Calculated properties

## aqueous [Ta(C6H5O)(OH)5]⁻, octahedral, singlet, ligand bound by 1 phenolic O; ligand, in any protonation state: phenolate
B3LYP-D4/C-PCM with no outer waters results
Ta–O_phenolic distance: 2.000 Å
shortest Ta–OH bond length: 1.975 Å
longest Ta–OH bond: 2.029 Å